NbCrSn4 (F222) by DFT-r2SCAN → formation energy 0.03 eV per atom
Nb4V3Mn11 (P-3m1), (10-10) surface by DFT-PBEsol → surface energy σ 3.23 J/m^2
tetragonal LiTlBr4 (I-4, tetragonal) by r2SCAN+rVV10 → density 4.69 g/cm3, ΔE vs. competing phases 25 meV atom⁻¹, crystal binding energy relative to isolated atoms 2.59 eV per atom
monoclinic NaBe8AlSb2O14 (Cm, monoclinic) by a learned potential, on a structure that the potential relaxed and DFT didn't → volume of the MLFF-optimized structure without DFT optimization 8.52 Å^3/atom, MLFF formation energy E_form of the MLFF-optimised structure without DFT re-optimisation -2.747 eV per atom, MLIP energy above competing phases (MLIP-relaxed structure, no DFT relaxation) 43 meV atom⁻¹
rhombohedral Sr3NiPd8 (R3m, rhombohedral), (0001) face by DFT-PBEsol → surface energy σ 1.11 J/m^2
TlCuFe2Se2S2 (Pm) by DFT-r2SCAN → formation energy -0.47 eV per atom
brownmillerite-type Ca2CoAlO5 by r2SCAN+U → cell volume per atom 11.7 Å^3/atom
monoclinic YRhOsS5 (C2/m, monoclinic) by r2SCAN+rVV10 → density 6.29 g/cm3, ΔE vs. competing phases 83 meV atom⁻¹, crystal binding energy relative to isolated atoms 5.34 eV per atom
cubic Mn2VGa (Fm-3m, cubic), double counting: fixed, kelvin: 600 by PBEsol+DMFT at 600 K with a fixed double counting, paramagnetic → DMFT gap in the paramagnetic phase 0.0 eV, m*/m_band (DMFT) 2.00, Sommerfeld parameter γ per f.u. in dynamical mean-field theory (DMFT) 24.5 mJ/(mol K²), maximum persistent local magnetic moment along one axis in the paramagnetic state (DMFT) 0.90 μB, largest instantaneous local magnetic moment along one axis from DMFT 2.16 μB
monoclinic CaLaScHfO6 (P21, monoclinic) by DFT-r2SCAN → G 87 GPa, Young modulus 223 GPa
trigonal SrTiIrO6 (P312, trigonal) by DFT-HSE06 → calculated Eg^dir 2.13 eV
trigonal Ba3Cu2Ga (P3m1, trigonal) by DFT-r2SCAN → net spin moment 0.00 μB per atom
rhombohedral AuInO2 (R-3m, rhombohedral) by DFT-r2SCAN → formation energy -1.17 eV per atom
tetragonal MnHfN2 (I41/amd, tetragonal) by r2SCAN+U → density 9.37 g/cm3, ΔE vs. competing phases -64 meV atom⁻¹
rhombohedral NaMn3AlO8 (R-3m, rhombohedral) by DFT-HSE06 → maximum magnetic moment on an individual atom 2.70 μB, volume magnetization μ0M 0.00 T, E(lowest non-FM order) − E(FM) -1 meV per magnetic atom
orthorhombic Mn2VI6 (Pnnm, orthorhombic) by r2SCAN+U+rVV10 → B0 30 GPa
SbAsTe2Se (C2/m) by DFT-r2SCAN → electronic part of the relative permittivity at the r²SCAN level 25.53
orthorhombic La2Fe3Si4 (Cmcm, orthorhombic), double counting: fixed, bands: pbesol, kelvin: 600 by PBEsol+DMFT at 600 K with a fixed double counting, paramagnetic → DMFT gap in the paramagnetic phase 0.0 eV, m*/m_band (DMFT) 1.75, Sommerfeld parameter γ per f.u. in dynamical mean-field theory (DMFT) 38.6 mJ/(mol K²), maximum persistent local magnetic moment along one axis in the paramagnetic state (DMFT) 0.79 μB, largest instantaneous local magnetic moment along one axis from DMFT 1.93 μB
monoclinic Ca4AuSb3 (P21/m, monoclinic) by DFT-r2SCAN → calculated Eg^dir 0.94 eV
tetragonal Sn2Ge (P42/ncm, tetragonal) by DFT-r2SCAN → calculated Eg^dir 0.74 eV
rhombohedral Na3PbTe (R-3m, rhombohedral) by r2SCAN+rVV10 → net spin moment 0.00 μB per atom
InCmO3 (R3c) by DFT-r2SCAN → cell volume per atom 14.1 Å^3/atom
orthorhombic Mg2TaO4 (C2221, orthorhombic) by DFT-r2SCAN → density 6.17 g/cm3, ΔE vs. competing phases 100 meV atom⁻¹, crystal binding energy relative to isolated atoms 6.14 eV per atom
tetragonal GeRuO4 (P-421m, tetragonal) by DFT-r2SCAN → density 6.63 g/cm3, ΔE vs. competing phases 5 meV atom⁻¹, crystal binding energy relative to isolated atoms 5.09 eV per atom, electronic DOS g(EF) 0.18 per eV per atom
monoclinic Ti2RuO7 (Cm, monoclinic) by r2SCAN+rVV10 → formation energy -2.37 eV per atom
trigonal GaMoSbSe5 (P-3, trigonal) by r2SCAN+rVV10 → net spin moment 0.00 μB per atom
monoclinic Ti2ON2 (C2/c, monoclinic) by DFT-r2SCAN → G 109 GPa, Young modulus 286 GPa
monoclinic In2TeS5 (Cm, monoclinic) by r2SCAN+rVV10 → formation energy -0.45 eV per atom
MoB (I41/amd), (001) surface by DFT-r2SCAN → surface energy σ 2.90 J/m^2
ZnBeAlSi2BN6 (P1) by DFT-r2SCAN → electronic part of the relative permittivity at the r²SCAN level 4.61
CsKCoH3 (P-1) by DFT-r2SCAN (remark: the magnetic order is undecided) → net spin moment 0.28 μB per atom
Li2Fe2Ru2O9 (P-3c1), transition: Néel by HSE06 fit to orders, Monte Carlo → antiferromagnetic ordering temperature T_N by HSE06 total-energy mapping 830 K